Computed values

## Sb5 supported on 4H-SiC(0001) with one H bonded to every surface Si atom, putative global minimum, unreacted with the surface
r²SCAN+rVV10 results
remark: this method missed its lab check; rests on an intact structure that is metastable against reacting with the surface
binding energy per atom against isolated adatoms (positive if bound): 2.08 eV
energy to detach one atom as an isolated adatom: 1.48 eV

## 2L GaS in the parallel AbbA BccB structure, anion sites in capitals, lowest plane first, at a biaxial strain of -4%
optB86b-vdW results
remark: not checked against measurements
valence band maximum relative to the vacuum above: -6.390 eV
conduction band minimum relative to the vacuum above: -3.980 eV

## adsorbate-free Pd(111), C atom (in C2H5; bonded to 2 H and C, and to Pd of the surface; one of 2 alike) of reacted GaEt3 (split into C2H5Ga (on Pd) and 2 × C2H5 (on Pd)), adsorbed at an areal density of 0.95/nm²
PBEsol ΔSCF on r²SCAN+rVV10 geometries results
remark: not checked against measurements; other products may be lower
core-level C 1s binding-energy shift (relative to C bonded to 2 H, C and Ga in gaseous GaEt3, after adding the adsorbate-free surface's work function): -0.94 eV

## adsorbate-free Co(0001), N atom (bonded to H, C and N) of intact adsorbed benzotriazole, adsorbed at an areal density of 1.19/nm²
r²SCAN ΔSCF on r²SCAN+rVV10 geometries results
remark: its lab check passed, but had no case like this
core-level N 1s binding energy (from the Fermi level, calibrated to one measured line): 400.42 eV

## amorphous In-Ga-Zn oxide (In:Ga:Zn = 4:1:1), O atom (bonded to 4 In; to 3 In without the defect; 3.92 Å from the defect) at an O vacancy holding one H (charge +1; as H on metal; the missing O was bonded to 3 In; nearest metals In at 2.1 Å, In at 2.2 Å, In at 2.9 Å, In at 3.7 Å and In at 3.7 Å)
LAK on r²SCAN geometries results
remark: such values missed their lab check; a learned potential made the glass
quadrupole coupling C_Q of ¹⁷O: -1.54 MHz

## CdTe (F-43m) at a substitutional I doping level of 9.0×10²⁰ cm⁻³ (Te-site dopant fraction x = 6.25%), ordered doping with neutral centers, lattice parameters constrained to undoped r2SCAN+rVV10 values, excluding spin-orbit coupling
r2SCAN results
remark: not checked against measurements; the sampled k-points may miss some valleys
Fermi level above the conduction band edge: 1.132 eV

## gaseous HfCp2(OH), name: bis(cyclopentadienyl)(hydroxo)hafnium
binary-encounter-Bethe (BEB) theory on G0W0 levels//ωB97X-D3(BJ) results
remark: not checked against measurements
peak total electron-impact ionization cross section: 32.1 Å²
electron energy at the peak of the ionization cross section: 70 eV

## rhombohedral BaTiO$_{3}$, Na at the Ti position, chemical potentials referenced to the elemental phases
r²SCAN with HSE06 band edges results
remark: not checked against measurements
formation energy with Fermi level in mid gap: 6.94 eV
most stable charge with Fermi level in mid gap: -3 e

## single aluminum vacancy near the interface of fully strained Al$_{0.5}$Ga$_{0.5}$N on (0001)-oriented GaN, depth 1.6 Å in Al$_{0.5}$Ga$_{0.5}$N from interface 1, GaN Ga-face (0001) contacting Al$_{0.5}$Ga$_{0.5}$N, bonded to 4 N
HSE06 results
remark: one site in one model; this method missed its lab check
transition level above valence band of GaN (0/-1): 1.36 eV
transition level below conduction band of GaN (0/-1): 1.85 eV
transition level above valence band of Al0.5Ga0.5N (0/-1): 1.68 eV
transition level below conduction band of Al0.5Ga0.5N (0/-1): 2.46 eV
transition level above valence band of GaN (-1/-2): 1.75 eV
transition level below conduction band of GaN (-1/-2): 1.46 eV

## zb-AlN:Mg,Zr with Mg on 25% and Zr on 25% of cation sites, fully relaxed, single Al$_{24}$Mg$_{12}$Zr$_{12}$N$_{48}$ SQS
HSE06 on r²SCAN+rVV10 geometries results
remark: not checked against measurements
energy relative to the wurtzite phase: -26.1 meV per formula unit

## MoSi$_{2}$ (space group I4/mmm), vacancy-mediated Sb diffusion, Si sublattice, paired with V_Si, rich limits at the elemental references or the onset of spontaneous vacancy formation, other compounds not considered
RPBE on r²SCAN geometries results
remark: the same calculation in r2SCAN missed its lab check; may not be converged with the cell's size; diffusion in real samples may be far faster
activation energy of diffusion with equilibrium vacancies (Mo-rich): 1.46 eV
activation energy of diffusion with equilibrium vacancies (Si-rich): 2.15 eV

## ZrS$_{2}$ (space group P-3m1), 1T polytype, shearing of (0001) planes in the [1-100] direction, other stresses allowed to relax
r²SCAN+rVV10 results
remark: the indices depend on the axes' setting, which may be turned 180° about c from the usual one
lowest phonon frequency (over a small supercell's wavevectors without the translations, negative if imaginary, at 8.8% shear strain): 1.64 THz

## amorphous In-Ga-O with In:Ga = 2:1, O atom (bonded to 2 In and 1 Ga; to 3 In and 1 Ga without the defect; 3.07 Å from the defect) at interstitial H (charge -1; as a hydroxyl; nearest metals Ga at 2.4 Å, In at 2.5 Å, In at 2.7 Å, In at 2.9 Å and In at 3.0 Å)
HSE06 on r²SCAN geometries results
remark: such values missed their lab check; a learned potential made the glass; the structure isn't a minimum in HSE06; it may ionize in a larger cell; metals trap two of the electrons, and in HSE06 such forms are almost never as stable as charge +1
quadrupole coupling C_Q of ¹⁷O: 4.30 MHz

## zinc-blende ZnS (space group F-43m), vanadium (V, which isn't a vacancy) on Zn's site, net spin 2 μB at charge +1 and 3 μB at charge 0
r2SCAN results
remark: this method missed its lab check
transition level above valence band (+1/0): 1.50 eV
transition level below conduction band (+1/0): 1.21 eV

## OH/H-terminated Si(100)-(2×1) (one of each per dimer, all OH on the same side of the dimer row), F atom (in a molecule with no bond to the surface; bonded to C; one of 3 alike) of intact adsorbed CF3COOH, adsorbed at an areal density of 0.85/nm²
r²SCAN ΔSCF on r²SCAN+rVV10 geometries results
remark: the surface is metastable, as it has a lower form; at best metastable, as a reacted form is lower
core-level F 1s binding energy (from the vacuum level of the adsorbate-free surface, calibrated to one measured line): 693.15 eV

## TaN (space group P-6m2), I bound to the N vacancy, I coordination: 6 Ta + 8 N, vacancy E$_{f}$ included, I ref.: HI with H$_{2}$ evolved, N ref.: pure element
RPBE on rescaled r²SCAN geometries results
remark: not checked against measurements; the small cell strains the trapped impurity, raising its energy
solution energy (without zero-point energy): 11.95 eV
solution energy (with zero-point energy from r2SCAN): 12.00 eV

## adsorbate-free W(110), surface W atom (bonded to 10 W, and to F of the adsorbate; 0.1 Å above the adsorbate-free surface's top heavy atom) beside intact adsorbed HF, adsorbed at an areal density of 0.88/nm²
r²SCAN on r²SCAN+rVV10 geometries results
remark: at best metastable, as a reacted form is lower
Bader charge of W (ground state): 0.12 e
Bader charge of W (with the core hole, counting its charge): -0.44 e

## clean InP(110) surface after uptake of 2.7 F atoms/nm², 1.47 nm² slab cell
r²SCAN+rVV10 results
remark: a rebuilt layer, which a real surface needn't reach; from a provisional projection
mean ICOHP of the intact back bonds to P before the modification (lifted surface In bonded to 2 F of the added atoms): -5.07 eV
mean ICOHP of the intact back bonds to P after the modification (lifted surface In bonded to 2 F of the added atoms): -4.36 eV

## (101) surface of α-cristobalite SiO$_{2}$ with 4.9 Q³ silanols/nm², band of the O-H stretch of weakly hydrogen-bonded OH bonded to Hf and Si (one mode per cell) at the reacting site after the step O-HfCl3* + H2Se → O-HfCl2(SeH)* + HCl (earlier: HfCl4 binds at O-H and loses Cl as HCl), 1.6 nm² per periodic cell
HSE06-D3(BJ) results
remark: the product may have lower forms
mean length of the stretching bonds: 0.970 Å

## near-interface trivalent germanium (two Ge back bonds, one O back bond), Al$_{2}$O$_{3}$ on Ge(001), 0.3 Å into the Ge from interface 2, the lower (001) face of Ge against Al2O3, total charge 0, reaction: Ge-H → bare Ge + H on a nearby anion
HISS + transition-state theory with a kT/h prefactor results
remark: one path at one site in one model; the products have a lower arrangement; not checked against measurements
log10 of the zero-point-corrected reverse rate per second (at 125 °C): 9.4
log10 of the zero-point-corrected reverse rate per second (at 400 °C): 11.1

## GaF$_{3}$(01-12) at its fivefold site, ligand transfer F* + TiCl4 → Cl* + TiFCl3, which hands Cl to a top Ga atom (originally bonded to 5 F), 2.01 nm² slab cell
RPBE//r²SCAN+rVV10 results
remark: not checked against measurements; the ligand ends on another atom
reaction energy (from the most strongly bound state found to the separated products): -0.21 eV

## dissociation of adsorbed CH$_{3}$CH(CH$_{3}$)NCHCHNC(CH$_{2}$)CH$_{3}$ into CH$_{3}$C(CH$_{2}$)NCHCHNC(CH$_{3}$)CH$_{3}$* and H* on Al-terminated NiAl(100)
RPBE//rev-vdW-DF2 results
activation barrier from the adsorbed reactant: 0.46 eV
energy of the transition state relative to the gas-phase reactant: -2.34 eV

## HfC (space group Fm-3m), Zn at the Hf position
optB86b-vdW on r²SCAN geometries results
remark: not checked against measurements
solution energy (against bulk Zn and bulk Hf): 6.54 eV

## the reaction Hf(NH2)I3* → Hf(NH)I3* + H* on Hf/N-terminated HfN(100)
RPBE//rev-vdW-DF2 results
activation barrier from the adsorbed reactant: 1.42 eV

## amorphous Ga-Zn-O with Ga:Zn = 2:1, O atom (bonded to 3 Ga at 1.85 to 1.89 Å), defect-free, melt-quenched sample 6
HSE06 on r²SCAN geometries results
remark: such values missed their lab check; a learned potential made the glass
quadrupole coupling C_Q of ¹⁷O: 6.06 MHz

## NH$_{2}$ adsorbed on Mo(110) with a precoverage of 1.8 CH$_{2}$CHCHCH$_{2}$ nm⁻², slab cell with a surface area of 1.12 nm²
rev-vdW-DF2 results
remark: this method missed its lab check on clean surfaces; the layer has a lower arrangement that the search missed
formation energy (against NH3(g) and H2(g)): -1.29 eV
change in adsorption energy from the clean surface (positive if weaker): -0.04 eV

## O vacancy near the interface of a HfO$_{2}$ and SiO$_{2}$ bilayer on Si(110), HfO$_{2}$ outermost, 0.4 Å into the amorphous SiO2 from interface 3, the second interface of SiO2 with HfO2, total charge 0, reaction: Si-Si + H2 → Si-H + H-Si
HISS results
remark: one path at one site in one model; the reactants have a lower arrangement; not checked against measurements
forward barrier: 2.48 eV
reaction energy (final less initial state): -0.32 eV

## t-Hf$_{0.5}$Zr$_{0.5}$O$_{2}$ (101) slab in vacuum (P42/nmc, 6 cation layers), Miller indices for a 3.6 × 3.6 × 5.2 Å cell, alternating Hf and Zr planes, unpassivated, 1 Be_Hf + 1 V_O per 45 Å² cell, dopants in the subsurface cation layer
r²SCAN+rVV10 results
remark: not checked against measurements; the doped film is only metastable
mean change on doping in the bond vectors of cation layer 1 (counted from the face near the dopants): 0.53 Å
mean change on doping in the bond vectors of cation layer 2 (counted from the face near the dopants): 0.55 Å
mean change on doping in the bond vectors of cation layer 3 (counted from the face near the dopants): 0.22 Å
mean change on doping in the bond vectors of cation layer 4 (counted from the face near the dopants): 0.07 Å
mean change on doping in the bond vectors of cation layer 5 (counted from the face near the dopants): 0.02 Å
mean change on doping in the bond vectors of cation layer 6 (counted from the face near the dopants): 0.03 Å

## h-BN (space group P6$_{3}$/mmc), Al at the B position, μ$_{tot}$(q = -1) = 1 μB, μ$_{tot}$(q = -2) = 0 μB
HISS results
remark: one charge is never the lowest (negative U); such values missed their lab check
vertical photoionization energy (electron release from charge -2): 1.70 eV
vertical emission energy if radiative (hole capture at charge -2): 4.56 eV

## bare GaN(10-10), intact adsorbed ZrCl4, coverage 1.01 per nm²
r²SCAN on r²SCAN+rVV10 geometries results
shift of the vacuum level by the adsorbate (relative to the adsorbate-free surface): 0.26 eV

## Ge (space group Fd-3m), ordered alloy with O on 1 of 16 Ge sites, neutral Ge15O cell of symmetry Imm2, in tension along [111], other stresses relaxed
r2SCAN results
remark: the cell distorts with no load, and only one orientation of that was followed
transverse strain (perpendicular to the load and to [01-1], at 15% tensile strain): -1.4 %
transverse strain (perpendicular to the load and to [01-1], at 17.5% tensile strain): -1.5 %
transverse strain (perpendicular to the load and to [01-1], at 20% tensile strain): -1.7 %
transverse strain (perpendicular to the load and to [01-1], at 22.5% tensile strain): -1.7 %

## gallium-doped wurtzite ZnO (12.5% of the cation sites) with 6.25% compensating cation vacancies, fully relaxed, single Zn$_{39}$Ga$_{6}$O$_{48}$ SQS, single domain
LDA results
remark: the same calculation in r2SCAN+rVV10 missed its lab check
piezoelectric constant d33: 13.3 pm/V
piezoelectric constant d31: -5.9 pm/V
piezoelectric constant d15: -12.6 pm/V
piezoelectric constant d33,f of a clamped film (along c): 7.22 pm/V